Calculated properties

Calculations on the etch step (*Si)(*SiH)2SiI + I2(g) → (*Si)(*SiH)SiI2 + *SiHI (I2 breaking the Si-Si chain bond) on H-terminated Si(110) (one H per surface Si atom) (1.25 nm² surface cell) with HSE06-D3(BJ)//r2SCAN+rVV10 with a ωB97M-V cluster correction (remark: r2SCAN+rVV10 missed its lab check on barriers; a lower path may exist) yield an E_a (from the adsorbed state) of 2.29 eV, an E(TS) − E(separated reactants) of 1.88 eV and a ΔE‡_rev of 0.74 eV.